[r2SCAN] monoclinic CdCu2SiS2Te2 (C2, monoclinic), +2% uniaxial strain along [001], other dimensions held: minimum optical phonon frequency ω_min at the Γ point (imaginary modes negative) = 53.24 1/cm
[PET-MAD-S 1.6 (machine-learned potential)] LaPtSb (P3m1) (remark: doubtful; without LO-TO splitting): highest optical phonon frequency at Γ = 184 1/cm
[AM05] monoclinic InTaTe4 (indium tantalum telluride) (P2/c, monoclinic): near-Fermi-level density of states (DOS, window half-width ≈ 0.4 eV) = 0.492 states/eV per atom
[PBEsol] hexagonal RbZnSb (rubidium zinc antimonide) (P-6m2, hexagonal): bulk modulus K = 28 GPa
[rev-vdW-DF2] tetragonal intermetallic Mg2In (I4/mmm, tetragonal) (remark: doubtful): near-Fermi-level density of states (DOS, window half-width ≈ 0.2 eV) = 0.390 states/eV per atom
[PBEsol] cubic Fr2MoCuI6 (francium molybdenum copper iodide) (Fm-3m, cubic), at 1 GPa (remark: not the ground state): volume per atom = 35 Å³ per atom
[r2SCAN] cubic intermetallic VCo3 (Pm-3m, cubic) (remark: without LO-TO splitting): highest optical phonon frequency at Γ = 290 1/cm
[HSE06] trigonal CdHgZnSe3 (cadmium mercury zinc selenide) (P3m1, trigonal): calculated bandgap energy = 0.9 eV
[HSEsol] trigonal In4N2PSb (P3m1, trigonal), -3% biaxial strain in the (0001) plane (remark: doubtful): strain energy per atom = 16.86 meV/atom
[PBE0] tetragonal CdK2Cl2Br2 (I4/mmm, tetragonal), on the lattice of Rb2CdCl2Br2: calculated bandgap energy = 4.7 eV
[PBEsol] tetragonal ordered Mg0.5Hg0.5Te (P-4m2, tetragonal), -1% biaxial strain in the (001) plane (remark: without LO-TO splitting): highest optical phonon frequency at Γ = 254 1/cm
[PBEsol] orthorhombic ordered Rb0.75K0.25I (Cmmm, orthorhombic), -1% biaxial strain in the (001) plane: calculated smallest valence-to-conduction band gap at the same k-point = 3.804 eV